Computed values

1. trigonal O6RuSrTe [P312, #149], [0001] axis strained uniaxially by -0.8%: HSEsol magnetic moment per atom 0.22 μ_B/atom